DFT results

compound & space group & method & result \\
\hline
Cd$_3$Zn$_2$TeSe$_4$ & Imm2, orthorhombic & r2SCAN & shear modulus 19 GPa; tensile modulus 52 GPa \\
(0001)-oriented Zr$_3$Ti$_2$Si$_3$ surface & P6$_3$/mcm, hexagonal & PBEsol & specific surface energy 2.23 J m⁻² \\
Zn$_3$TeS$_2$ & Cc, monoclinic & a calculation of effective masses (r2SCAN on HSE06's structure, without spin-orbit coupling) & separation ΔE between the top valence band and the next lower band at the hole band edge 0.16 eV \\
V7(PO4)6 & P-1 & r2SCAN+U & ρ 3.72 g cm⁻³; E$_{hull}$ (compound itself excluded from the hull) 11 meV atom⁻¹ \\
LiSnBr3 & R3c & r2SCAN+rVV10 & net magnetization 0.00 μB per atom \\
MgNbFe$_4$ & F-43m, cubic & r2SCAN & enthalpy of formation 0.02 eV per atom \\
(11-20)-oriented Ca$_3$Cu$_8$Sn$_4$ surface & P6$_3$mc, hexagonal & r2SCAN & vacuum work function 3.48 eV \\
SrNbO3 & Pnma & r2SCAN+rVV10 & net magnetization 0.00 μB per atom \\